## Hf(CN2)2 (Fddd)
HSE06 results
calculated min. direct gap: 3.86 eV

## In2AlSb3 (I-4m2)
HSEsol results
formation energy per atom: -0.21 eV/atom

## LiAg2SbSeS3 (Pc)
r2SCAN results
V/N: 24.2 Å³ per atom

## trilithium niobate (Li3NbO4) (I-43m)
r2SCAN results
calculated electronic band gap: 4.48 eV

## Cu24MgAl7S32 (Cmm2)
r2SCAN results
B_0: 87 GPa

## Th3As4 (I-43d), temperature: 600, bands: hse06, carriers: holes, doping: 19
r2SCAN's bands fitted to HSE06's (with spin-orbit coupling) results
HSE06+SOC band gap of the bands used: 0.43 eV

## La3SiO (Pnma)
r2SCAN results
V/N: 25.4 Å³ per atom

## K5MnZrNbO5F6 (P4)
r2SCAN+U+rVV10 results
maximum local magnetic moment: 4.19 μ_B
magnetization: 0.00 T
FM stabilisation energy against the most favourable competing order: -24 meV per magnetic atom

## Zr3SiO8 (I-42m)
r2SCAN results
V/N: 10.7 Å³ per atom

## MgCu2Sn (P6_3/mmc), spin-orbit: if heavy
the Boltzmann equation for a metal (on r2SCAN's electron-phonon coupling, with PBEsol's spin-orbit correction) results
resistivity due to electron-phonon scattering at 300 K: 12.72 μΩ cm
r2SCAN electron-phonon resistivity at 300 K in the lowest-resistivity direction, including any SOC correction: 9.52 μΩ cm
r2SCAN electrical resistivity anisotropy ratio (max/min, including any SOC correction): 1.61
electronic mean free path ℓ at T = 300 K from r²SCAN, with any spin–orbit coupling correction included: 17.1 nm
r2SCAN Drude scattering time τ of electrons at 300 K, including any SOC correction: 14.9 fs
ρ(300 K) for 8 nm × 8 nm wire (r2SCAN, SOC-corrected where applicable): 25.5 μΩ cm

## Nb2S3 (R-3m)
HSE06+D3 results
total magnetic moment per atom: 0.00 μB per atom

## Li3BiTe (I4/mmm), spin-orbit: if heavy
Ziman's formula (on r2SCAN's electron-phonon coupling, with PBEsol's spin-orbit correction) results
phonon-limited TCR at 300 K (r2SCAN, including any SOC correction): 0.346 % per K

## Sr4Cu2O7 (C2/m)
r2SCAN+U results
shear modulus of elasticity: 31 GPa
Young's modulus: 84 GPa

## calcium polonide (CaPo) (P6_3/mmc)
r2SCAN+rVV10 results
ρ_calc: 5.99 g/cm³
E_coh: 3.95 eV/atom
observed: CaPo (halite type, Fm-3m): density 6.04 g/cm³

## Lu2CN (P4/mmm)
r2SCAN results
rms electron velocity at the Fermi level: 6.18 10⁵ m/s
a-axis plasma frequency: 5.17 eV
unscreened plasma frequency along b: 5.17 eV
plasma frequency along the c axis: 5.96 eV

## GaZr2TaO8 (P-1)
r2SCAN results
formation energy per atom: -3.15 eV/atom